Computed values

At the r2SCAN meta-GGA level, ordered Ga0.75Al0.25N (Amm2) (uniaxial strain ε = +1% along [010]) shows an electron effective mass m* of 0.21 m_e.

At the PET-MAD-S 1.6 (machine-learned potential) level, ordered Sn0.5Ge0.5O2 (P2_1/c) ((001) plane strained biaxially by -0.5%) shows a mean atomic volume of 11 A^3/atom.

At the DFT (PBE) level, WGeSi (I4mm) (+2.25% biaxial strain in the (100) plane, other dimensions held) shows an electronic DOS in a window of about ±0.2 eV centered on the Fermi energy of 0.217 states/eV per atom and a mean Fermi speed of 4.562 10⁵ m/s.

At the r2SCAN+rVV10 level, Ni6MoSi6 (P6/mmm) shows an electronic DOS in a window of about ±0.4 eV centered on the Fermi energy of 0.397 states/eV per atom.

At the MS2 level, AsKPb (P6_3/mmc) (remark: doubtful: it includes the strain energy of another functional's geometry) shows a ΔEf of -0.1 eV per atom.

At the DFT (PBEsol) level, SrTiO3 (strontium titanium oxide) (R3m) shows a ΔEf of -3.2 eV per atom. In the lab, SrTiO3 (Pm-3m) shows a formation enthalpy of -1672.4 kJ/mol (298 K).

At the DFT (PBE) level, wurtzite aluminium antimonide (P6_3mc) shows a frequency of the lowest Γ-point optical mode (negative values denote imaginary frequencies) of 47.32 cm-1.

At the DFT (PBEsol) level, hcp magnesium metal ((0001) plane strained biaxially by -1%) shows an electronic DOS in a window of about ±0.2 eV centered on the Fermi energy of 0.408 states/eV per atom, a mean Fermi speed of 9.823 10⁵ m/s, an elastic strain energy of 1.190 meV/atom and a ⟨σ∥⟩ (tension positive) of -0.865 GPa.